Calculated properties

formula; space group; system; method; result
Ru2B3; P6_3/mmc, #194; Ga_B (3-fold site), 16.7% Ga substitution; r²SCAN; "length of lattice vector a 2.963 angstrom; lattice constant c 13.53 angstrom; mean dopant–neighbour distance over the 3 closest atoms 2.222 angstrom; lattice volume change on a per-atom basis 10.01 %"
HfNbCr4; F-43m; V substituting for Cr, 1 in 16; r²SCAN; "length of lattice vector a 6.996 angstrom; mean dopant–neighbour distance over the 6 closest atoms 2.497 angstrom; lattice volume change on a per-atom basis 0.592 %"
Ti5Sb3; P63/mcm; W substituting for Ti (8-fold site), 1 in 20; r²SCAN; "length of lattice vector a 8.037 angstrom; lattice constant c 5.420 angstrom; mean dopant–neighbour distance over the 8 closest atoms 2.816 angstrom; lattice volume change on a per-atom basis -0.184 %"
MnWTa2; Fm-3m, #225; Cr_W, 12.5% Cr substitution; r²SCAN; "length of lattice vector a 6.272 angstrom; mean dopant–neighbour distance over the 8 closest atoms 2.678 angstrom; lattice volume change on a per-atom basis -0.963 %"
AlY3O; Pm-3m, #221; -; r²SCAN; length of lattice vector a 4.719 angstrom
In5P3Sb2; C2, #5; -; r²SCAN; "length of lattice vector a 13.73 angstrom; b-axis lattice constant 6.163 angstrom; lattice constant c 9.714 angstrom; crystal density 5.185 g cm⁻³; average distance from each atom to its closest neighbor 2.618 angstrom; cell angle beta (conventional cell) 134.8 degrees"
Hg2GeSiP4; I-4; C substituting for P, 1 in 20; r²SCAN; "length of lattice vector a 5.650 angstrom; lattice constant c 10.65 angstrom; mean dopant–neighbour distance over the 4 closest atoms 2.088 angstrom; lattice volume change on a per-atom basis -2.322 %"
In2AuBaGe; Fmm2, #42; -; r²SCAN; "length of lattice vector a 6.648 angstrom; b-axis lattice constant 6.653 angstrom; lattice constant c 11.74 angstrom; crystal density 8.143 g cm⁻³; average distance from each atom to its closest neighbor 2.859 angstrom; mean nearest-neighbour (NN) separation for germanium 2.573 angstrom"
Ti2FeSi2; P4/mbm, #127; -; r²SCAN; "length of lattice vector a 6.175 angstrom; lattice constant c 3.674 angstrom; crystal density 4.926 g cm⁻³; average distance from each atom to its closest neighbor 2.419 angstrom; shortest interatomic distance 2.339 angstrom"
Ni4Ti4Ge3Si; Pm, #6; Au_Ni (site 1 of 4), site fraction 1/8; r²SCAN; "length of lattice vector a 6.242 angstrom; b-axis lattice constant 3.734 angstrom; lattice constant c 7.139 angstrom; mean dopant–neighbour distance over the 12 closest atoms 2.740 angstrom; lattice volume change on a per-atom basis 2.526 %"
PtV2Te6; -; Sb substituting for Te (next to 1 Pt and 2 V) in a sheet, 1 in 18; r²SCAN; "length of lattice vector a 3.703 angstrom; b-axis lattice constant 19.78 angstrom; thickness between the outermost atoms 3.784 angstrom; mean dopant–neighbour distance over the 3 closest atoms 2.754 angstrom; areal strain based on area per atom -0.367 %"
Ti4C3Bi; P6_3/mmc, #194; Hf_Ti (6-fold site), 3.12% Hf substitution; r²SCAN; "length of lattice vector a 3.181 angstrom; lattice constant c 23.74 angstrom; mean dopant–neighbour distance over the 6 closest atoms 2.276 angstrom; lattice volume change on a per-atom basis 0.709 %"